First-principles data

Calculations on SiBrI2 adsorbed on Si-terminated tetragonal MoSi2(112) with rev-vdW-DF2 (remark: this method missed its lab check) yield an energy of formation from HBr(g), SiH4(g), HI(g) and H2(g) of -3.58 eV.
Calculations on the dissociation of SiHBr2 into SiHBr and Br in the gas phase with B2GP-PLYP-D3(BJ)//ωB97X-D3(BJ) (remark: not checked against measurements) yield a bond cleavage energy at 0 K of 2.68 eV.
With PBEsol, we obtain for YAl as a non-crystalline solid (prepared by the melt-quenching technique) (remark: even the perfect host changes shape in PBEsol, so it may not keep this structure; a learned potential made the glass) a d_min(Al–Al) of 2.51 Å, a minimum Al–Y interatomic distance of 2.84 Å and a d_min(Y–Y) of 3.07 Å.
With transition-state theory on RPBE//r2SCAN+rVV10, we obtain for the reaction O-Ti(NMe2)3* + H2O → O-Ti(NMe2)2(OH)* + HNMe2 (co-reactant's ligand exchange; following O-H* + Ti(NMe2)4 → O-Ti(NMe2)3* + HNMe2; the grafted Ti is bonded to two O of the surface) on amorphous InGaZnO4 surface bearing 6.9 OH groups per nm² (surface supercell of 1.16 nm²) (remark: r2SCAN+rVV10 missed its lab check on barriers; a higher saddle may lie on the way; one patch of a glass that a learned potential made; the products lie above the transition state) a log₁₀ of the first-order rate constant for reaction from the adsorbed state, in s⁻¹, at 400 °C of 6.5.
Calculations on the surface reaction SiCl2N(C(CH3)(NCH3))(CH3)(ads) → Me-amd(ads) + SiCl2(ads) on RhSi(011) (MnP structure, Si termination, b < a < c) (Me-amd: N,N'-dimethylacetamidinate) with rev-vdW-DF2 (remark: not checked against measurements) yield a ΔrE for separately adsorbed species of -0.07 eV.
With r2SCAN, we obtain for Gd,Ce-codoped polar orthorhombic (Pca2_1) HfO2 with Gd on 12.5% and Ce on 6.25% of the cation sites and compensating vacancies on 3.12% of the O sites (cell and ions relaxed to zero stress, single Hf26Gd4Ce2O62 SQS cell, single-domain state, 1 along the long axis, 3 along P measured from the fluorite phase) (remark: not checked against measurements; the polar phase is strongly distorted) a 33 component of the piezoelectric stress tensor e of -0.49 C m⁻², a 31 component of the piezoelectric stress tensor e of -0.58 C m⁻², a 32 component of the piezoelectric stress tensor e of -0.65 C m⁻², a 15 component of the piezoelectric stress tensor e of 0.16 C m⁻² and a 24 component of the piezoelectric stress tensor e of 0.53 C m⁻².
Calculations on a single Cu adatom at a close-packed step of W(110) with RPBE yield an adatom energy at the step bottom relative to the terrace of -0.355 eV.
With LAK with a full core hole on r2SCAN geometries, we obtain for an O atom (neighbours Zn at 1.94 Å (which has 4 O), In at 2.09 Å (5 O), In at 2.24 Å (6 O), Zn at 2.27 Å (4 O); 1.68 Å from the defect) at an O vacancy (charge +2; the missing O was bonded to 1 In and 3 Zn; nearest metals Zn at 1.9 Å, In at 2.1 Å, Zn at 2.2 Å, Zn at 3.1 Å and Zn at 3.2 Å) in a-In-Zn-O (cation ratio In:Zn = 1:1) (spectrum broadened by 1 eV, photon energies calibrated using the experimental ZnO peak) (remark: such values missed their lab check; a learned potential made the glass) an O K-edge XANES onset energy at σ = 0.25 Mb of 531.16 eV, an O K-edge absorption centroid position in the 528–548 eV window of 538.16 eV, an energy position of peak 1 of 4 in the O K-edge X-ray absorption near-edge structure of 533.9 eV, an energy of the 2nd of 4 maxima in the oxygen K-edge X-ray absorption spectrum of 536.1 eV, an E_peak (O K-edge absorption, peak 3 of 4) of 537.8 eV and an energy position of peak 4 of 4 in the O K-edge X-ray absorption near-edge structure of 541.8 eV.
With transition-state theory on HSE06-D3(BJ)//r2SCAN+rVV10, we obtain for the reaction O-[C3H9Si]* + Si2Cl6 → O-Si(SiCl3)Cl2* + [C3H9Si]Cl at a full inhibitor layer of (dimethylamino)trimethylsilane (bound by SiMe3(NMe2) + H* → SiC3H9* + C2H7N; 2.8 per nm²) on a-SiO2 with an OH site density of 4.1 sites/nm² (at a gas pressure of 10 Pa, in a 1.45 nm² simulation cell) (remark: not checked against measurements; an unconfirmed saddle; one patch of a glass that a learned potential made; the slab has a lower form; with estimated vibrations) an Arrhenius activation energy of the reaction from the adsorbed state at 400 °C of 2.19 eV, a log10 of the first-order rate constant for reaction of the adsorbed species, in s⁻¹, at 400 °C of -4.9, a log10(k_rev/s⁻¹) at 400 °C of -1.3 and a log10 of the reactive sticking probability at 400 °C of -18.1.
Calculations on Si on N's site in BN (F-43m) (charge +2, 3 unpaired electrons, no free-carrier scattering) with HSE06 (partly with r2SCAN force constants) + T-matrix and Boltzmann transport (remark: the same calculation in r2SCAN missed its lab check on dopants that give free carriers; the defect's scattering is probably a little low; leaves out scattering by the defect's spin or reorientation; from a small supercell, whose images affect the defect strongly) yield a defect density required to reduce the lattice thermal conductivity by 10% at 300 K of 4.7e+18 cm^-3 and a defect density required to reduce the lattice thermal conductivity by 50% at 300 K of 9.1e+19 cm^-3.
Calculations on Al-doped, O-deficient Pca2_1 ZrO2 with Al on 6.25% of cation sites and O vacancies on 1.56% (charge-compensating) plus 3.12% (uncompensated) of the O sites (zero stress, one Zr30Al2O61 special quasirandom structure (SQS)) with PBEsol (remark: not checked against measurements) yield a B_VRH of 199 GPa and an arithmetic mean of the Voigt and Reuss shear moduli of 86 GPa.
With PBE0-D3(BJ)//ωB97X-D3(BJ), we obtain for gaseous Ru(acac) (name: (acetylacetonato)ruthenium) (remark: not checked against measurements; a ground state's spin is unsure) a vertical IP of 6.47 eV, an adiabatic ionization energy of 6.40 eV, a vertical electron affinity (VEA) of 0.33 eV and an adiabatic electron affinity (EA_a) of 0.69 eV.
With r2SCAN+rVV10, we obtain for SiH3Cl adsorbed on bare Ru(0001) (coverage 0.99 per nm², reacted: split into SiCl (on Ru) and 3 × H (on Ru), 3 Si-H bonds opened) a total Bader charge of the atoms originally in the adsorbate of -0.07 e and an adsorbate-induced work-function shift, Δφ of 0.00 eV.
With B3LYP-D4/C-PCM, we obtain for the third transition state in the aqueous cleavage of the Si-O bond of Si(OSi(OH)3)F2-OSi(OH)3 (a cluster model of SiO2) by HF (3 further explicit waters, etchant at 1 mol/L, associative path; at this point: Si-O breaks) a Si–O(leaving group) distance of 2.228 Å and an imag. freq. (abs. value) of 147 cm^-1.
With transition-state theory on r2SCAN+rVV10, we obtain for pentakis(dimethylamido)tantalum adsorbed on a-Al2O3 with an OH site density of 7.2 sites/nm² (at a gas pressure of 10 Pa, in a 1.11 nm² simulation cell) (remark: not checked against measurements; crowded by its periodic images; includes a rearrangement of the surface; one patch of a glass that a learned potential made; the slab has a lower form) a log10 of the equilibrium fractional coverage by the intact molecule at 250 °C, ignoring reactions of -3.5.
With r2SCAN, we obtain for LuNiSi2 (Cmcm) (at the r2SCAN equilibrium geometry, lattice constants ordered a < c < b) a mean Fermi velocity vF of 7.09 ×10⁵ m/s.
With binary-encounter-Bethe (BEB) theory on Hartree-Fock orbitals with an ωB97M-V threshold, we obtain for gaseous IrMe(CO)2 (name: dicarbonyl(methyl)iridium) (remark: not checked against measurements; Hartree-Fock's electronic state may differ from DFT's) a total electron-impact ionization cross section at 70 eV of 13.9 Å², a total electron-impact ionization cross section at 100 eV of 13.8 Å², a total electron-impact ionization cross section at 200 eV of 11.4 Å², a total electron-impact ionization cross section at 500 eV of 6.96 Å² and a total electron-impact ionization cross section at 1000 eV of 4.28 Å².
With r2SCAN, we obtain for a regular Hf-O bond near the interface of monoclinic HfO2(001) on amorphous SiO2 (0.3 Å into the monoclinic HfO2 from interface 1, total charge 0, reaction: Hf-O + HF → Hf-F + H-O) (remark: one path at one site in one model; the bonds that change differ from those named; not checked against measurements) an energy of the reaction-path starting point relative to the neutral site and HF at infinite separation of -0.40 eV, a relative energy of the transition state (zero: separated neutral site and HF gas molecule) of -0.15 eV and an energy change from the isolated neutral site and gaseous HF to the final state of -0.52 eV.
Calculations on a recoiling N atom in Si3N4 (β-Si3N4 structure, on a threefold axis, bonded to 3 Si, 182-atom cell at 0 K, kicked about 3° off the line of one of its bonds, away from that neighbour, 58° from pointing at a bonded neighbour, 92° from the c axis, on a line that passes 1.2 Å from the N atom 2.5 Å ahead, one trajectory after a recoil of 17.2 eV) with r2SCAN molecular dynamics yield an E_kin of the PKA at 2.98 fs of 14.60 eV, an E_kin of the PKA at 3.78 fs of 13.51 eV, an E_kin of the PKA at 5.46 fs of 11.33 eV, an E_kin of the PKA at 8.29 fs of 8.69 eV, an E_kin of the PKA at 11.5 fs of 6.84 eV and an E_kin of the PKA at 17.7 fs of 4.44 eV.
With HSE06, we obtain for B on C's site in 3C-SiC (F-43m) (3C polytype, charge 0, spin 1/2, about C1 symmetry, nucleus: C with 4 Si at 1.88 to 1.91 Å, 3.04 Å from the atom with the most spin) an isotropic ¹³C hyperfine coupling constant of 11.4 MHz, a b(¹³C) (where A∥ = a + 2b) of 5.89 MHz, a ∫(ρ↑ − ρ↓) dV over the atom's Voronoi cell of 0.054 electrons, a Ns↑ − Ns↓ in the atom's PAW sphere of 0.003 electrons and an atomic p spin population ρp (PAW sphere) of 0.032 electrons.
Calculations on CN adsorbed on Mo(111) with r2SCAN+rVV10//rev-vdW-DF2 (remark: the same calculation in rev-vdW-DF2 missed its lab check) yield a formation energy w.r.t. CH4(g) + NH3(g) + H2(g) of 0.77 eV.
With HISS, we obtain for the complex formed by H in an interstitial position and Hf-site La in monoclinic hafnium oxide (P21/c) (spin state with total moment 1 μB for defect charge -1 and 0 μB for defect charge -2, metastable form of the defect at charge -1) (remark: one charge is never the lowest (negative U); such values missed their lab check) a photon energy of vertical emission on electron capture at charge -1, if radiative of 1.27 eV and an optical ionization energy (vertical) for electron detrapping from charge -2 of 5.27 eV.
Calculations on Zn0.67Mg0.33O (wurtzite), Ce content 2.08% of cation sites, compensating cation vacancies 2.08% of cation sites (zero external stress, random alloy modelled by one Zn30Mg16CeO48 SQS, no domain walls) with r2SCAN (remark: not checked against measurements) yield a 33 component of the piezoelectric stress tensor e of 1.47 C m⁻², a 31 component of the piezoelectric stress tensor e of -0.49 C m⁻², a 15 component of the piezoelectric stress tensor e of -0.36 C m⁻² and an e31,f of -1.23 C m⁻².
With PBE0-D3(BJ)//ωB97X-D3(BJ), we obtain for the gas-phase dissociative ionization e⁻ + LaMe2(OH) → LaMe(OH)⁺ + CH3 + 2 e⁻ (remark: not checked against measurements) a thermochemical onset at 0 K of 7.64 eV.